First-principles data

When Ba-doped m-Hf0.25Zr0.75O2 (P21/c), 6.25 cat% Ba, with 3.12% compensating O vacancies (stress-free, one quasi-random Zr23Hf7Ba2O62 cell) is calculated with DFT (LDA) (remark: not checked against measurements), the ⟨ε∞⟩ is 5.19.